First-principles data

crystal & system & functional & remark & result \\
\hline
amorphous Ga-Zn-O with Ga:Zn = 1:5 & O atom (bonded to 1 Ga and 3 Zn at 1.90 to 2.16 Å), defect-free quenched configuration #2 & DFT (r2SCAN) & such values missed their lab check; a learned potential made the glass & ¹⁷O C_Q -2.90 MHz; ηQ 0.29 \\
gas-phase reaction AlCl2(NCO) → AlCl2 + NCO & - & PBE0-D3(BJ) & not checked against measurements & bond strength as the dissociation enthalpy at T = 298 K 487.3 kJ mol⁻¹; entropy of reaction at 298 K and 1 bar 162 J/(mol K) \\